Computed values

When rhombohedral ordered CdS₀.₅Te₀.₅ (space group R3m) is calculated with DSH, the computed direct gap E_g,dir is 1.190 eV.
We ran DD-r2SCANH on rhombohedral Cs₂Rb₂CdP₂ (space group R3̄m) (lattice fixed to that of Cs₂K₂CdP₂) and found that its computed bandgap energy is 1.86 eV.
When monoclinic Rb₂NaInICl₃ (space group Pm) is calculated with PBEsol, the computed bandgap energy is 3.16 eV.
We ran HSE06 on tetragonal YCuS₂ (space group P4̄2₁m) and found that its c33 is 109.7 GPa, its c44 is 31.91 GPa, its ν_H is 0.346, its aggregate compressional wave velocity V_P is 5.164 km s⁻¹, its polycrystalline shear wave velocity is 2.509 km s⁻¹ and its Debye temperature from elastic wave velocities is 306.1 K.
We ran HSE06+D3(BJ) on BiSbS2Br2 (space group P-1) and found that its G_VRH is 16.72 GPa, its isotropic Young's modulus in the Voigt–Reuss–Hill (VRH) scheme is 41.31 GPa, its largest normal-mode wavenumber at the simulation cell's Brillouin-zone center is 336.1 cm^-1, its mixing enthalpy with respect to C2/m SbSBr and C2/m BiSBr is -9.451 meV atom⁻¹ and its ν_H is 0.235.
When rhombohedral ZnAs₂Te (space group R3m) is calculated with vdW-DF2, the ΔE_f is -0.12 eV/atom.
When monoclinic ordered Zn₀.₅Cd₀.₅Se₀.₇₅Te₀.₂₅ (space group Pm) is calculated with M06-HF, the computed direct gap E_g,dir is 6.295 eV.
We ran LDA+SOC on tetragonal CaMgAsH (space group P4/nmm) and found that its c13 is 33.66 GPa, its c33 is 60.13 GPa, its c44 is 35.59 GPa, its ν_H is 0.227, its aggregate compressional wave velocity V_P is 5.273 km s⁻¹ and its polycrystalline shear wave velocity is 3.134 km s⁻¹.
When Sr2CN2F2 (space group P-3m1) (-1% uniaxial strain along [1-100]) is calculated with HSE06 (remark: without LO-TO splitting), the highest phonon wavenumber at q = 0 (without LO–TO splitting) is 2155 cm^-1.
We ran r2SCAN on trigonal Sr₂GeN₂F₂ (space group P3̄m1) and found that its m_e* is 0.68 mₑ.
We ran HSE06 on tetragonal RuO₂ (space group P4₂/mnm) ([100], [001] shear strain component = +3.38%) and found that its computed bandgap energy is 0.00 eV. As measured, unstrained RuO2 (rutile, P42/mnm) has a band gap of 0 eV (metallic, no gap).
When ZnCdInPN4 (space group Pc) is calculated with r2SCAN, the hole conductivity effective mass (directional harmonic mean) is 1.018 mₑ, the largest normal-mode wavenumber at the simulation cell's Brillouin-zone center is 895.6 cm^-1 and the mixing enthalpy with respect to Pmn21 Zn₂InPN₄ and Pmn21 Cd₂InPN₄ is 8.930 meV atom⁻¹.
When AgIn2NiBiSb (space group C2) is calculated with HSE06, the atomic volume is 21.9 Å³/atom.
We ran PET-OMAD-S (machine-learned potential) on Ba2CaS3 (space group P-3m1) (remark: without LO-TO splitting) and found that its highest phonon wavenumber at q = 0 (without LO–TO splitting) is 268 cm^-1.
We ran PBEsol on hexagonal Sc₂N (space group P6₃mc) and found that its mean density of states in a window of roughly ±0.2 eV centred on E_F is 0.816 states/eV per atom.
When Ba3Ca2Bi2O2 (space group P-4m2) (on the lattice of Sr3Ca2Bi2O2) is calculated with MACE-MPA-0 (machine-learned potential) (remark: without LO-TO splitting), the highest phonon wavenumber at q = 0 (without LO–TO splitting) is 366 cm^-1.
When PdCuGa2 (space group P4/mmm) is calculated with MACE-MPA-0 (machine-learned potential), the lowest q = 0 optical phonon frequency ν_opt (minus sign if imaginary) is 63.04 cm^-1.
We ran r2SCAN on monoclinic ordered Cs₀.₄Li₀.₆I (space group C2/m) (under an applied pressure of 6 GPa) and found that its computed bandgap energy is 4.10 eV.
When alpha-cristobalite GeO2 (space group P41212) (+1.5% uniaxial strain along [100]) is calculated with PBEsol, the energy relative to the unstrained structure is 0.414 meV atom⁻¹ and the uniaxial normal stress (compression negative) is 0.596 GPa.
When tetragonal Pb₂CdSnTe₄ (space group P4mm) is calculated with PET-OMAD-S (machine-learned potential) (remark: without LO-TO splitting), the highest phonon wavenumber at q = 0 (without LO–TO splitting) is 114 cm^-1.
We ran GFN1-xTB (tight binding) on orthorhombic GaAl₂As₃ (space group C222₁) (remark: without LO-TO splitting) and found that its highest phonon wavenumber at q = 0 (without LO–TO splitting) is 351 cm^-1.
When MgO (space group P3m1) is calculated with PBEsol, the total (electronic + ionic) dielectric constant is 6.0. When MgO (halite, Fm-3m) is measured, the static permittivity is 9.7.
When trigonal CsHgInF₆ (space group P312) is calculated with HSE12, the computed direct gap E_g,dir is 5.635 eV.
We ran MS-PBEl on orthorhombic SnCuS₂ (space group Pmna) and found that its mean density of states in a window of roughly ±0.2 eV centred on E_F is 0.499 states/eV per atom.